Simulation summary

chalcopyrite AISe (I-42d, No. 122) was studied in r2SCAN+rVV10, where its average electron effective mass equals 0.07 m_e. Within Boltzmann equation in r2SCAN+D4, 2H-LiNbSe2 (temperature: 300) is found to have a r2SCAN BTE lattice thermal conductivity at 300 K, averaged over x, y and z of 9.60 W/m-K, a minimum over directions of the lattice thermal conductivity κl at 300 K from r2SCAN Boltzmann transport of 2.77 W/m-K and a r2SCAN BTE coherent share of κ_lat at 300 K of 1 %. GdReH4 (Cmcm, No. 63) was studied in r2SCAN meta-GGA, where its highest zone-centre vibrational wavenumber excluding the longitudinal-optical (LO) shift equals 1880 cm^-1, its min. optical phonon freq. equals 86 cm^-1 and its frequency ω for in-phase motion of hydrogen and its periodic copies equals 1230 cm^-1. Within r2SCAN+rVV10, Cs2Si2Se5 (C2/c) is found to have a calculated EP at the smallest direct gap of 0.04 eV. Within HSE06 hybrid DFT, neodymium oxide bromide (NdOBr) (P4/nmm, No. 129) (remark: 4f levels left out) is found to have a calculated smallest direct gap of 5.68 eV. K2Li2Be3F10 (Fdd2, No. 43) was studied in r2SCAN meta-GGA, where its high-frequency dielectric constant equals 1.79. GdHf3H8 (Pm-3m, No. 221) was studied in r2SCAN meta-GGA, where its highest zone-centre vibrational wavenumber excluding the longitudinal-optical (LO) shift equals 1319 cm^-1, its min. optical phonon freq. equals 111 cm^-1 and its frequency ω for in-phase motion of hydrogen and its periodic copies equals 1172 cm^-1. Within r2SCAN+rVV10, indium triphosphide (InP3) (R-3m, No. 166) is found to have a ρ_calc of 4.30 g cm⁻³, an energy above the convex hull of competing phases of 24 meV per atom, a cohesive energy Ec of 3.47 eV atom⁻¹ and a DOS(EF) of 0.10 per eV per atom. alpha-uranic oxide (P-3m1, No. 164) was studied in r2SCAN meta-GGA, where its net magnetic moment μ equals 0.00 μ_B/atom. Within r2SCAN meta-GGA, Ba3Ti3O6(BO3)2 (P31m, No. 157) is found to have a r2SCAN electronic dielectric constant of 4.33. BiAsO3 (P2_1/c, No. 14) was studied in HSE06+D3, where its calculated smallest direct gap equals 4.62 eV, its calculated Eg^SOC equals 4.03 eV, its ρ_calc equals 7.37 g cm⁻³ and its energy above the convex hull of competing phases equals 21 meV per atom. Within r2SCAN+rVV10, Na3TlF6 (R3, No. 146) is found to have a ρ_calc of 4.59 g cm⁻³, an energy above the convex hull of competing phases of 15 meV per atom and a cohesive energy Ec of 3.74 eV atom⁻¹. Rb3SnP3S8 (Cmcm, No. 63) was studied in r2SCAN meta-GGA, where its ρ_calc equals 2.76 g cm⁻³, its energy above the convex hull of competing phases equals 42 meV per atom and its cohesive energy Ec equals 3.41 eV atom⁻¹. Within r2SCAN meta-GGA, double perovskite strontium yttrium tantalate is found to have a maximum directional lattice thermal conductivity at 300 K from the Boltzmann transport equation with r2SCAN of 3.35 W/m-K, a thermal-conductivity-weighted median phonon mean free path at 300 K from r2SCAN BTE calculations of 25.6 nm, an isotropic average of the lattice thermal conductivity tensor at 300 K without isotopic disorder (phonon Boltzmann equation, r2SCAN meta-GGA) of 3.14 W/m-K and a τ_4ph⁻¹/τ_tot⁻¹ for heat-carrying modes (r2SCAN-BTE, T = 300 K) of 10 %. Within Boltzmann equation in PET-MAD, on a structure that the potential relaxed and DFT didn't, Rb2Se3 (Cmc2_1, No. 36) (temperature: 300) is found to have an average phonon thermal conductivity at 300 K from Boltzmann transport with an ML potential of 0.56 W/m-K, a MLIP-BTE lattice thermal conductivity κL in the best-conducting direction at 300 K of 0.64 W/m-K, a κL along the lowest-κ direction at 300 K (MLIP, BTE) of 0.52 W/m-K, a ratio of κL along the most conductive direction to that along the least conductive at 300 K (Boltzmann transport, ML interatomic potential) of 1.24, a mean phonon thermal conductivity κph at 300 K for isotopically pure material (Boltzmann transport, machine-learned force field) of 0.57 W/m-K and a phonon ⟨Γ/ω⟩ at 300 K (MLIP, BTE) of 4.0 %. BrF3 (P212121) was studied in r2SCAN+rVV10 (remark: without LO-TO splitting), where its ω_max(Γ) equals 623 cm^-1.